Simulation summary

According to HSE06, the lanthanum–vacancy complex (La_Zr–V_O) in HZO [Pc] (1Hf+2Zr-coordinated O site (mean 2.11 Å), net spin polarization 1 μB in the +2 charge state and 0 μB in the +1 charge state) (remark: such energies were too low in their lab check) has a vertical luminescence energy for conduction-band electron capture, initial defect charge +2 of 3.69 eV.
According to r2SCAN with half a core hole, an O atom (neighbours In at 2.07 Å (which has 5 O), In at 2.14 Å (4 O), In at 2.20 Å (6 O); 2.36 Å from the defect) at an O vacancy (charge +2; the missing O was bonded to 4 In; nearest metals In at 2.2 Å, In at 2.5 Å, In at 2.5 Å, In at 2.6 Å and In at 3.1 Å) in amorphous In-Ga-Zn oxide (In:Ga:Zn = 4:1:1) (1 eV broadening, energy scale calibrated to ZnO's measured peak) (remark: such values missed their lab check; a learned potential made the glass) has a photon energy at which the O K-edge absorption cross section first reaches 0.25 Mb of 530.97 eV, an absorption-weighted mean photon energy ⟨E⟩ at the O K edge from 528 to 548 eV of 538.13 eV, an energy of the 1st of 3 peaks in the oxygen K-edge X-ray absorption spectrum of 533.8 eV, an O K-edge XAS peak position (peak 2 of 3) of 536.4 eV and a photon energy at the 3rd of 3 O K-edge absorption maxima of 538.7 eV.
According to r²SCAN, chromium incorporated on the zinc sublattice (Cr_Zn) in zinc selenide (net magnetization 4 μB (q = 0), 5 μB (q = -1)) (remark: this method missed its lab check) has a (0/-) thermodynamic transition level above the valence band edge of 1.69 eV and a (0/-) thermodynamic transition level below the conduction band edge of 0.18 eV. Measurements on ZnSe (F-43m) find a defect level above the valence band of 2.26 eV (for Cr, acceptor (-/0), substitutional on cation site) and a defect level above the valence band of 2.24 eV (for Cr, single acceptor (0/-), optical value).
According to r2SCAN with semicore states, a Ga atom (bonded to 5 O at 1.90 to 2.00 Å) in amorphous In-Ga oxide (In:Ga = 2:1) (defect-free, quenched sample 7) (remark: such values missed their lab check; a learned potential made the glass) has a C_Q(⁷¹Ga) of 11.1 MHz.
At the r²SCAN level, a Zn atom (bonded to 4 O; to 5 O without the defect; 3.71 Å from the defect) at an O vacancy holding one H (charge +1; as H on metal; the missing O was bonded to 2 In and 2 Zn; nearest metals Zn at 1.9 Å, In at 2.0 Å, Zn at 2.3 Å, In at 2.4 Å and Zn at 3.3 Å) in non-crystalline In-Zn oxide of metal composition In:Zn = 1:2 (remark: not checked against measurements; a learned potential made the glass; without the cell's charged background, about 0.2 eV higher per unit of positive charge; with the core hole its sign may differ) shows a Zn 1s binding energy shift without final-state effects, relative to the Zn average in the defect-free film of 0.06 eV and an initial-state contribution to the Zn 1s binding energy shift, referenced to the same atom with no defect present of 0.21 eV.
According to HSE06, the H-decorated C_O defect in the near-interface region of a-Al₂O₃ on bixbyite In₂O₃(001) (site in bixbyite In₂O₃, depth 6.2 Å, origin at interface 1) (remark: one site in one model; the passivant doesn't stay bonded at the defect; its depth differs with its charge) has a net spin magnetic moment in charge state +5 of 0.00 μB.
At the TASK level, interstitial H near the interface of GeO2 on Ge(001) (0.3 Å into the amorphous GeO2 from interface 2, bonded to 1 O at charge +1, bonded to 1 O at charge -1) (remark: one site in one model; a metastable level in HSE06; includes a wider rearrangement of the stack; the H stays a proton, with its electrons on the stack's own atoms; the same calculation in HSE06 missed its lab check) shows an E(0/-1) − EV, with EV of Ge of 0.45 eV.
At the r²SCAN level, an O atom (bonded to 2 In and 1 Ga; to 4 In without the defect; 3.33 Å from the defect) at interstitial H (charge -1; as a hydroxyl; nearest metals Ga at 2.4 Å, In at 2.5 Å, In at 2.6 Å, Ga at 2.6 Å and Ga at 2.8 Å) in non-crystalline In-Ga oxide of metal composition In:Ga = 1:1 (remark: not checked against measurements; a learned potential made the glass; it may ionize in a larger cell; metals trap two of the electrons, and in HSE06 such forms are almost never as stable as charge +1; includes a lasting rearrangement of the glass; without the cell's charged background, about 0.2 eV higher per unit of positive charge; with the core hole its sign may differ) shows an O 1s binding energy shift without final-state effects, relative to the O average in the defect-free film of -0.37 eV and an initial-state contribution to the O 1s binding energy shift, referenced to the same atom with no defect present of -0.54 eV.
At the GGA-PBEsol level, the band of the Ga-O stretch of OH bonded to Ga (the higher in wavenumber of 2 such; one mode per cell) at the reacting site before the step O-H* + O-AlCl2* → (O)2AlCl* + HCl (earlier: AlCl3 monomer binds at O-H and loses Cl as HCl) on amorphous InGaZnO4 with 6.9 OH per nm² (1.2 nm² cell) (remark: such values missed their lab check in r2SCAN+rVV10; one small patch, and a learned potential made the glass; other bonds also changed, which the equation doesn't show) shows a harmonic wavenumber of 661 1/cm.
At the r2SCAN ΔSCF level, Sr on Hf's site next to Zr on Hf's site in monoclinic HfO2 [P21/c] (charge -2, atom: O with 1 Zr at 1.94 Å, 1 Hf at 2.04 Å and 1 Sr at 2.29 Å, 1.9 Å from the defect) (remark: such values missed their lab check) shows an O 1s BE shift referenced to the same crystallographic site in the pristine host of -1.01 eV, an O 1s core-level shift with respect to the site-averaged pristine bulk value of -1.25 eV, an initial-state O 1s binding-energy shift with respect to the corresponding site in the pristine crystal of -0.97 eV and a final-state term of the O 1s CLS (referenced to the equivalent site in the defect-free bulk) of -0.04 eV.
According to DD-PBE0 on HSE06 geometries, technetium incorporated on the silicon sublattice (Tc_Si) in 4H-silicon carbide [P6₃mc] (4H polytype, charge 0, spin 1/2, on the quasi-cubic site of Si, about C1 symmetry, nucleus: Si with 4 C at 1.88 to 1.89 Å, 3.09 Å from the atom with the most spin, mean of 2 alike) (remark: the isotropic part lacks core polarization) has a ²⁹Si Fermi contact term of -42.1 MHz and an anisotropic part b of the silicon-29 hyperfine interaction (where A∥ = a + 2b) of -3.25 MHz.
According to HSE06, manganese incorporated on the lanthanum sublattice (Mn_La) in hexagonal lanthanum oxide [P3̄m1] (charge 0, spin 2, about C1 symmetry, nucleus: O with 1 Mn at 1.89 Å and 3 La at 2.41 to 2.53 Å, 1.89 Å from the atom with the most spin, mean of 2 alike) has a smallest-magnitude principal value of the ¹⁷O hyperfine tensor of -1.34 MHz, a ¹⁷O A-tensor eigenvalue of intermediate magnitude of -4.16 MHz, a ¹⁷O HFC principal value Aii (greatest in magnitude) of 4.58 MHz and a core spin-polarisation contribution to A_iso(¹⁷O) of 0.62 MHz.